First-principles data

Task: estimate the HSE06 ΔSCF on r2SCAN+rVV10 geometries result for an F atom (in F4Mo; bonded to Mo, and to 2 Hf of the surface) of reacted MoF6 (split into F4Mo (on Hf and O) and 2 × F (on Hf)) on clean monoclinic HfO2(001) surface (surface concentration Γ = 0.95 nm⁻²) (remark: its lab check passed, but had no case like this; the surface is metastable, as it has a lower form; other products may be lower).
Answer: F 1s core ionization energy (relative to the vacuum level of the surface with no adsorbate, calibrated using one experimental peak) 691.55 eV